Computed values

Formula	System	Theory	Mean length of the stretching bonds [Å]	Cartesian force constant between the bond's two atoms (along the bond) [eV/Å²]
α-cristobalite SiO2(101) with 4.9 single silanols per nm²	band of the O-H stretch of OH bonded to Ru and Si (one mode per cell) at the reacting site before the step O-Ru(EtCp)* + N2H4 → O-Ru(NHNH2)* + EtCpH (earlier: Ru(EtCp)(dmpd) binds at O-H and loses dmpd as Hdmpd; dmpd = 2,4-dimethylpentadienyl), 1.6 nm² cell	r2SCAN+rVV10	0.963	48.8